Simulation summary

compound, system, method, remark, result
amorphous ZrO2 between Pt(111) electrodes, O atom (bonded to 3 Zr at 2.15 to 2.46 Å and 1 Pt at 2.16 Å; 2.2 Å into the amorphous ZrO2 from the electrode's outer plane) in a stack, r2SCAN meta-GGA, one small model of the interface, Bader charge of O (ground state) -1.23 e; gain of electrons on the atom with a core hole (in the bands within about 1 eV of the Fermi level) -0.01
ligand-exchange pathway from Hf(C2H5)2F2 + Zn(C2H5)2 to Hf(C2H5)3F + Zn(C2H5)F in the gas phase, -, collision-limit rate theory on PBE0-D3(BJ)//ωB97X-D3(BJ), "not checked against measurements; no saddle was found, and the real rate may be far lower; one step's saddle wasn't found in DFT", "log10 of an upper bound on the rate constant in cm³ molecule⁻¹ s⁻¹ (100 °C, high-pressure limit) -27.0; log10 of an upper bound on the rate constant in cm³ molecule⁻¹ s⁻¹ (200 °C, high-pressure limit) -23.4; log10 of an upper bound on the rate constant in cm³ molecule⁻¹ s⁻¹ (300 °C, high-pressure limit) -21.0; log10 of an upper bound on the rate constant in cm³ molecule⁻¹ s⁻¹ (400 °C, high-pressure limit) -19.3"